First-principles data

Compound  Symmetry  Case  Method  Result
ordered Hg<sub>0.25</sub>Zn<sub>0.75</sub>Se  #31  temperature: 600, bands: hse06, carriers: holes, doping: 19  AMSET without the carriers' screening of phonons (r2SCAN's bands fitted to HSE06's, without spin-orbit coupling)  hole mobility at 600 K (AMSET) 8 cm2/V·s; hole drift mobility along the second-best axis at T = 600 K from AMSET 8 cm2/V·s; POP share of the total hole scattering rate at 600 K (pure crystal) 95 %; hole POP scattering rate at 600 K (undoped crystal) 227.7 per ps; hole drift mobility μ computed using AMSET at a carrier density of 10¹⁹ cm⁻³ and 600 K 7 cm2/V·s; σ (p = 10¹⁹ cm⁻³, 600 K, AMSET) 12 S/cm
Bi<sub>4</sub>In<sub>2</sub>S<sub>9</sub>  #165  -  AMSET without the carriers' screening of phonons (r2SCAN's bands fitted to HSE06's, with spin-orbit coupling)  hole mobility at 600 K (AMSET) 12 cm2/V·s; (S²σ)_max for hole doping (AMSET, T = 600 K) 3.1 μW/(cm K²); AMSET-predicted Seebeck coefficient α at n<sub>h</sub> = 10¹⁹ cm⁻³ and T = 600 K 313 uV/K; figure of merit zT at 600 K and optimal hole doping, using an assumed value of κ<sub>l</sub> 0.17; hole drift mobility along the second-best axis at T = 600 K from AMSET 10 cm2/V·s; hole POP scattering rate at 600 K (undoped crystal) 210.7 per ps
Cu2Al2Se3S  C2  -  AMSET without the carriers' screening of phonons (r2SCAN's bands fitted to HSE06's, with spin-orbit coupling)  hole mobility at 600 K (AMSET) 14 cm2/V·s; (S²σ)_max for hole doping (AMSET, T = 600 K) 13.2 μW/(cm K²); AMSET-predicted Seebeck coefficient α at n<sub>h</sub> = 10¹⁹ cm⁻³ and T = 600 K 433 uV/K; figure of merit zT at 600 K and optimal hole doping, using an assumed value of κ<sub>l</sub> 0.45; hole drift mobility along the second-best axis at T = 600 K from AMSET 12 cm2/V·s; hole POP scattering rate at 600 K (undoped crystal) 110.2 per ps
SrZnOSe  #186  temperature: 600, carriers: holes, doping: 19  AMSET, without screening, in r2SCAN with spin-orbit coupling  hole mobility at 600 K (AMSET) 5 cm2/V·s; AMSET-predicted Seebeck coefficient α at n<sub>h</sub> = 10¹⁹ cm⁻³ and T = 600 K 370 uV/K; (S²σ)_max for hole doping (AMSET, T = 600 K) 3.1 μW/(cm K²)
stannite CuZn2GaSe4  I-42m  temperature: 600, bands: hse06, carriers: holes, doping: 19  AMSET without the carriers' screening of phonons (r2SCAN's bands fitted to HSE06's, without spin-orbit coupling)  hole mobility at 600 K (AMSET) 18 cm2/V·s; hole drift mobility along the second-best axis at T = 600 K from AMSET 18 cm2/V·s; POP share of the total hole scattering rate at 600 K (pure crystal) 96 %; hole POP scattering rate at 600 K (undoped crystal) 128.1 per ps; hole drift mobility μ computed using AMSET at a carrier density of 10¹⁹ cm⁻³ and 600 K 14 cm2/V·s; σ (p = 10¹⁹ cm⁻³, 600 K, AMSET) 23 S/cm
ScInS3  Cmc21  -  AMSET without the carriers' screening of phonons (r2SCAN's bands fitted to HSE06's, with spin-orbit coupling)  hole mobility at 600 K (AMSET) 9 cm2/V·s; (S²σ)_max for hole doping (AMSET, T = 600 K) 3.6 μW/(cm K²); AMSET-predicted Seebeck coefficient α at n<sub>h</sub> = 10¹⁹ cm⁻³ and T = 600 K 356 uV/K; figure of merit zT at 600 K and optimal hole doping, using an assumed value of κ<sub>l</sub> 0.18; hole drift mobility along the second-best axis at T = 600 K from AMSET 5 cm2/V·s; hole POP scattering rate at 600 K (undoped crystal) 240.4 per ps
Sr<sub>3</sub>Ir(CN)<sub>3</sub>  #176  -  AMSET without the carriers' screening of phonons (r2SCAN's bands fitted to HSE06's, with spin-orbit coupling)  hole mobility at 600 K (AMSET) 0.0 cm2/V·s; (S²σ)_max for hole doping (AMSET, T = 600 K) 1.9 μW/(cm K²); AMSET-predicted Seebeck coefficient α at n<sub>h</sub> = 10¹⁹ cm⁻³ and T = 600 K 606 uV/K; figure of merit zT at 600 K and optimal hole doping, using an assumed value of κ<sub>l</sub> 0.11; hole drift mobility along the second-best axis at T = 600 K from AMSET 0.0 cm2/V·s; hole POP scattering rate at 600 K (undoped crystal) 999.7 per ps
ordered CdTe<sub>0.5</sub>Se<sub>0.25</sub>S<sub>0.25</sub>  #121  -  AMSET without the carriers' screening of phonons (r2SCAN's bands fitted to HSE06's, with spin-orbit coupling)  hole mobility at 600 K (AMSET) 20 cm2/V·s; (S²σ)_max for hole doping (AMSET, T = 600 K) 7.8 μW/(cm K²); AMSET-predicted Seebeck coefficient α at n<sub>h</sub> = 10¹⁹ cm⁻³ and T = 600 K 341 uV/K; figure of merit zT at 600 K and optimal hole doping, using an assumed value of κ<sub>l</sub> 0.32; hole drift mobility along the second-best axis at T = 600 K from AMSET 24 cm2/V·s; hole POP scattering rate at 600 K (undoped crystal) 126.5 per ps
Mg<sub>2</sub>ZnS<sub>3</sub>  #36  temperature: 600, bands: hse06, carriers: holes, doping: 19  AMSET without the carriers' screening of phonons (r2SCAN's bands fitted to HSE06's, with spin-orbit coupling)  hole mobility at 600 K (AMSET) 3 cm2/V·s; hole drift mobility along the second-best axis at T = 600 K from AMSET 3 cm2/V·s; POP share of the total hole scattering rate at 600 K (pure crystal) 90 %; hole POP scattering rate at 600 K (undoped crystal) 281.7 per ps; hole drift mobility μ computed using AMSET at a carrier density of 10¹⁹ cm⁻³ and 600 K 3 cm2/V·s; σ (p = 10¹⁹ cm⁻³, 600 K, AMSET) 4 S/cm
wurtzite CdSe  -  -  AMSET without the carriers' screening of phonons (r2SCAN's bands fitted to HSE06's, with spin-orbit coupling)  hole mobility at 600 K (AMSET) 10 cm2/V·s; (S²σ)_max for hole doping (AMSET, T = 600 K) 8.6 μW/(cm K²); AMSET-predicted Seebeck coefficient α at n<sub>h</sub> = 10¹⁹ cm⁻³ and T = 600 K 417 uV/K; figure of merit zT at 600 K and optimal hole doping, using an assumed value of κ<sub>l</sub> 0.37; hole drift mobility along the second-best axis at T = 600 K from AMSET 10 cm2/V·s; hole POP scattering rate at 600 K (undoped crystal) 185.6 per ps
Na2PdO2  Immm  -  AMSET without the carriers' screening of phonons (r2SCAN's bands fitted to HSE06's, with spin-orbit coupling)  hole mobility at 600 K (AMSET) 1 cm2/V·s; (S²σ)_max for hole doping (AMSET, T = 600 K) 5.8 μW/(cm K²); AMSET-predicted Seebeck coefficient α at n<sub>h</sub> = 10¹⁹ cm⁻³ and T = 600 K 594 uV/K; figure of merit zT at 600 K and optimal hole doping, using an assumed value of κ<sub>l</sub> 0.30; hole drift mobility along the second-best axis at T = 600 K from AMSET 1 cm2/V·s; hole POP scattering rate at 600 K (undoped crystal) 579.6 per ps
chalcopyrite MgSiAs<sub>2</sub>  -  -  AMSET without the carriers' screening of phonons (r2SCAN's bands fitted to HSE06's, with spin-orbit coupling)  hole mobility at 600 K (AMSET) 59 cm2/V·s; (S²σ)_max for hole doping (AMSET, T = 600 K) 19.0 μW/(cm K²); AMSET-predicted Seebeck coefficient α at n<sub>h</sub> = 10¹⁹ cm⁻³ and T = 600 K 340 uV/K; figure of merit zT at 600 K and optimal hole doping, using an assumed value of κ<sub>l</sub> 0.56; hole drift mobility along the second-best axis at T = 600 K from AMSET 49 cm2/V·s; hole POP scattering rate at 600 K (undoped crystal) 50.2 per ps
ordered Mg<sub>0.25</sub>Cd<sub>0.75</sub>Se  #215  -  AMSET without the carriers' screening of phonons (r2SCAN's bands fitted to HSE06's, with spin-orbit coupling)  hole mobility at 600 K (AMSET) 9 cm2/V·s; (S²σ)_max for hole doping (AMSET, T = 600 K) 8.7 μW/(cm K²); AMSET-predicted Seebeck coefficient α at n<sub>h</sub> = 10¹⁹ cm⁻³ and T = 600 K 437 uV/K; figure of merit zT at 600 K and optimal hole doping, using an assumed value of κ<sub>l</sub> 0.38; hole drift mobility along the second-best axis at T = 600 K from AMSET 9 cm2/V·s; hole POP scattering rate at 600 K (undoped crystal) 208.7 per ps
Cd<sub>3</sub>BeTe<sub>4</sub>  #215  -  AMSET without the carriers' screening of phonons (r2SCAN's bands fitted to HSE06's, with spin-orbit coupling)  hole mobility at 600 K (AMSET) 19 cm2/V·s; (S²σ)_max for hole doping (AMSET, T = 600 K) 12.4 μW/(cm K²); AMSET-predicted Seebeck coefficient α at n<sub>h</sub> = 10¹⁹ cm⁻³ and T = 600 K 404 uV/K; figure of merit zT at 600 K and optimal hole doping, using an assumed value of κ<sub>l</sub> 0.53; hole drift mobility along the second-best axis at T = 600 K from AMSET 19 cm2/V·s; hole POP scattering rate at 600 K (undoped crystal) 119.5 per ps
CaZn2P2  P-3m1  temperature: 600, bands: hse06, carriers: holes, doping: 19  AMSET without the carriers' screening of phonons (r2SCAN's bands fitted to HSE06's, with spin-orbit coupling)  hole mobility at 600 K (AMSET) 38 cm2/V·s; hole drift mobility along the second-best axis at T = 600 K from AMSET 43 cm2/V·s; POP share of the total hole scattering rate at 600 K (pure crystal) 98 %; hole POP scattering rate at 600 K (undoped crystal) 103.5 per ps; hole drift mobility μ computed using AMSET at a carrier density of 10¹⁹ cm⁻³ and 600 K 32 cm2/V·s; σ (p = 10¹⁹ cm⁻³, 600 K, AMSET) 51 S/cm
Cd2Sn2SbP3  C2  -  AMSET without the carriers' screening of phonons (r2SCAN's bands fitted to HSE06's, with spin-orbit coupling)  hole mobility at 600 K (AMSET) 78 cm2/V·s; (S²σ)_max for hole doping (AMSET, T = 600 K) 31.0 μW/(cm K²); AMSET-predicted Seebeck coefficient α at n<sub>h</sub> = 10¹⁹ cm⁻³ and T = 600 K 372 uV/K; figure of merit zT at 600 K and optimal hole doping, using an assumed value of κ<sub>l</sub> 0.93; hole drift mobility along the second-best axis at T = 600 K from AMSET 72 cm2/V·s; hole POP scattering rate at 600 K (undoped crystal) 38.7 per ps
Sr3Al2As4  C2/c  -  AMSET without the carriers' screening of phonons (r2SCAN's bands fitted to HSE06's, with spin-orbit coupling)  hole mobility at 600 K (AMSET) 23 cm2/V·s; (S²σ)_max for hole doping (AMSET, T = 600 K) 3.8 μW/(cm K²); AMSET-predicted Seebeck coefficient α at n<sub>h</sub> = 10¹⁹ cm⁻³ and T = 600 K 283 uV/K; figure of merit zT at 600 K and optimal hole doping, using an assumed value of κ<sub>l</sub> 0.20; hole drift mobility along the second-best axis at T = 600 K from AMSET 13 cm2/V·s; hole POP scattering rate at 600 K (undoped crystal) 171.6 per ps